{"formula": "bcc tungsten", "xc": "r²SCAN+rVV10", "relaxed volume difference with respect to the rev-vdW-DF2 value [%]": -1.0}
{"formula": "B2 IrAl", "sg": "Pm-3m", "xc": "RPBE", "relaxed volume difference with respect to the rev-vdW-DF2 value [%]": 2.5}
{"formula": "alpha-tantalum", "xc": "optB88-vdW", "relaxed volume difference with respect to the rev-vdW-DF2 value [%]": 1.0}
{"formula": "B2 ruthenium aluminide", "sg": "Pm-3m", "xc": "RPBE", "relaxed volume difference with respect to the rev-vdW-DF2 value [%]": 2.9}
{"formula": "fcc rhodium", "xc": "optB88-vdW", "relaxed volume difference with respect to the rev-vdW-DF2 value [%]": 1.8}
{"formula": "body-centered cubic vanadium", "xc": "r²SCAN+rVV10", "remark": "has imaginary modes", "relaxed volume difference with respect to the rev-vdW-DF2 value [%]": -0.1}
{"formula": "CsCl-type rhodium aluminide", "xc": "optB88-vdW", "relaxed volume difference with respect to the rev-vdW-DF2 value [%]": 1.0}
{"formula": "fcc palladium", "xc": "optB88-vdW", "relaxed volume difference with respect to the rev-vdW-DF2 value [%]": 2.1}
{"formula": "orthorhombic dinickel silicide", "xc": "r²SCAN+rVV10", "relaxed volume difference with respect to the rev-vdW-DF2 value [%]": -3.4}
{"formula": "hcp titanium", "xc": "RPBE", "relaxed volume difference with respect to the rev-vdW-DF2 value [%]": 5.3}
{"formula": "hcp zinc", "sg": "P63/mmc", "xc": "optB88-vdW", "relaxed volume difference with respect to the rev-vdW-DF2 value [%]": 5.1}
{"formula": "θ-copper dialuminide", "xc": "optB88-vdW", "relaxed volume difference with respect to the rev-vdW-DF2 value [%]": 1.0}
{"formula": "fcc copper", "xc": "RPBE", "relaxed volume difference with respect to the rev-vdW-DF2 value [%]": 5.5}
{"formula": "orthorhombic iridium monosilicide", "xc": "RPBE", "remark": "has imaginary modes", "relaxed volume difference with respect to the rev-vdW-DF2 value [%]": 1.7}
{"formula": "hcp scandium", "xc": "RPBE", "relaxed volume difference with respect to the rev-vdW-DF2 value [%]": 6.9}